Calculated properties

Hf-Nb-Ru compound Hf5NbRu4 [P4/mmm], (110) facet, 9.1 Å film by r2SCAN -> surface energy 2.34 J/m2
XA-type CoFe2Si(110) surface, 5.9 Å film by MACE-MPA-0 (machine-learned potential) -> surface energy 2.16 J/m2
lanthanum indate(11-20) surface [P63/mmc], 7.6 Å film by MACE-MPA-0+D3(BJ) (machine-learned potential) -> surface energy 1.19 J/m2
Ta-W compound Ta3W5 [P4/mmm], (110) facet, 11.3 Å film by HSE06 (remark: doubtful: it includes the strain energy of another functional's geometry) -> surface energy 3.40 J/m2
Cd3S3Te2Zn2(100) surface [I-4m2], 4.2 Å film by PBEsol -> surface energy 0.29 J/m2
V2WCr3 [Cmmm], (100) surface, 6.2 Å film by MACE-MPA-0 (machine-learned potential) -> surface energy 2.93 J/m2
Pt-Ag compound Pt3Ag2 [P-3m1], (10-11) facet, 9.4 Å film by HSE06 (remark: doubtful: it includes the strain energy of another functional's geometry) -> surface energy 1.42 J/m2
Ta-W-Mo compound Ta3W2Mo2 [P-1], (010) facet, 17.9 Å film by PET-MAD-S 1.6 (machine-learned potential) (remark: doubtful: a label or description may not fit the structure that was computed) -> surface energy 3.41 J/m2
Cd2STe(010) surface [Pmc21], 22.5 Å film by HSE06 -> surface energy 0.25 J/m2
Ta-Rh compound Ta4Rh5 [I4/mmm], (100) facet, 4.2 Å film by HSE06 (remark: doubtful: it includes the strain energy of another functional's geometry) -> surface energy 2.85 J/m2
magnesium zinc telluride MgZn2Te3 [I-4m2], (100) facet, 4.4 Å film by WC (remark: doubtful: it includes the strain energy of another functional's geometry) -> surface energy 0.28 J/m2
cobalt manganese sulfide CoMnS3 [P21/m], (010) facet, 9.8 Å film by WC (remark: doubtful: it includes the strain energy of another functional's geometry) -> surface energy 0.90 J/m2
MgPbS2 [R-3m], (11-20) surface, 9.7 Å film by N12 (remark: doubtful: it includes the strain energy of another functional's geometry) -> surface energy 0.52 J/m2
CScSeY(11-20) surface [R3m], 3.6 Å film by HSE06 -> surface energy 1.06 J/m2
PbSSeSn(010) surface [Cm], 12.6 Å film by PBEsol -> surface energy 0.28 J/m2
NbAuAl [P-6m2], (11-20) surface, 8.7 Å film by SevenNet-l3i5 (machine-learned potential) -> surface energy 1.24 J/m2
indium aluminum selenide InAlSe2 [P-1], (010) facet, 15.1 Å film by HISS (remark: doubtful: it includes the strain energy of another functional's geometry) -> surface energy 0.13 J/m2
CGe2La2Mn2(010) surface [C2/m], 6.1 Å film by PBEsol -> surface energy 1.71 J/m2
Sc-Zn-Ga compound Sc3Zn2Ga [P4/mmm], (110) facet, 9.3 Å film by PBEsol -> surface energy 1.46 J/m2
iridium(0001) surface [P63/mmc], 6.6 Å film by optPBE-vdW (remark: doubtful: it includes the strain energy of another functional's geometry) -> surface energy 2.41 J/m2
V-Ni-Ga compound VNi2Ga [P4/mmm], (110) facet, 7.4 Å film by PBEsol -> surface energy 2.02 J/m2
iron platinum(100) surface [C2/m], 17.3 Å film by MEAM (force field) -> surface energy 2.34 J/m2
Nb-Mo-Pt compound Nb6Mo5Pt [Immm], (001) facet, 6.8 Å film by r2SCAN -> surface energy 3.08 J/m2
Zr-Mn-Rh compound Zr2MnRh [P4/mmm], (110) facet, 11.3 Å film by HISS (remark: doubtful: it includes the strain energy of another functional's geometry) -> surface energy 1.41 J/m2
MgCd2Se3 [Imm2], (010) surface, 19.2 Å film by PBEsol+D3(BJ) (remark: doubtful: it includes the strain energy of another functional's geometry) -> surface energy 0.60 J/m2
Ta-Mo compound Ta5Mo4 [I4/mmm], (110) facet, 20.4 Å film by mBEEF (remark: doubtful: it includes the strain energy of another functional's geometry) -> surface energy 2.68 J/m2
Y-Hf-Ga compound Y2HfGa2 [P4/mbm], (100) facet, 18.2 Å film by r2SCAN -> surface energy 1.74 J/m2
strontium ruthenium phosphide SrRuP [P4/nmm], (100) facet, 10.0 Å film by r2SCAN -> surface energy 1.21 J/m2
Ba-Mg-Pt-Al compound BaMgPt2Al [I-4m2], (100) facet, 6.4 Å film by HSE06 (remark: doubtful: it includes the strain energy of another functional's geometry) -> surface energy 0.93 J/m2
Ir-Ni compound IrNi5 [Amm2], (010) facet, 6.4 Å film by HSE06 (remark: doubtful: it includes the strain energy of another functional's geometry) -> surface energy 1.91 J/m2
Mg-La-Zn-Sn compound Mg2LaZn2Sn2 [R-3m], (11-20) facet, 11.7 Å film by HSE06 (remark: doubtful: it includes the strain energy of another functional's geometry) -> surface energy 0.63 J/m2
Mg2Cd2S3Se [Cm], (010) surface, 6.2 Å film by PET-OMat-S (machine-learned potential) -> surface energy 0.41 J/m2